LiLa2FeO6 in R-3, S substituting for Fe, 1 in 4
functional: MS0
remark: not the ground state
total magnetization of the cell: 8 Bohr magnetons
largest local spin magnetic moment μ<sub>spin</sub>: 2.122 Bohr magnetons

pyrite-type tin dioxide, Be<sub>Sn</sub>, 1/16 substitution
functional: r2SCAN meta-GGA
total magnetization of the cell: 2 Bohr magnetons
largest local spin magnetic moment μ<sub>spin</sub>: 0.709 Bohr magnetons

Na2HgSnSe4 in I-4, Ag substituting for Hg, 1 in 4
functional: TM
total magnetization of the cell: 1 Bohr magnetons
largest local spin magnetic moment μ<sub>spin</sub>: 0.192 Bohr magnetons

mullite-type Bi<sub>2</sub>Al<sub>4</sub>O<sub>9</sub>, Cd<sub>Al</sub> (6-fold site), 1/8 substitution
functional: WC
remark: doubtful
total magnetization of the cell: 0.500 Bohr magnetons
largest local spin magnetic moment μ<sub>spin</sub>: 0.085 Bohr magnetons